Computed values

crystal  space group  case  theory  work function [eV]
TaSiAs  #129  (001)-oriented surface  r2SCAN+rVV10  5.3
ZrCo2B2  #139  (105)-oriented surface, treated as non-magnetic  r²SCAN  4.2
ErPt2Si  #62  (211)-oriented surface  r²SCAN  4.3
TmCo6Si4  P-6m2  (11-21) surface  r²SCAN  4.4
Zr3Ni4Ge4  #71  (015)-oriented surface, treated as non-magnetic  r²SCAN  4.1
Co3GaSnS2  R-3m  (0001) surface, no spin  r2SCAN+rVV10  4.8
Sb3Te2  #166  (01-15)-oriented surface  r2SCAN+rVV10  4.6
Tb5NiPb3  #193  (11-20)-oriented surface, treated as non-magnetic  r²SCAN  3.8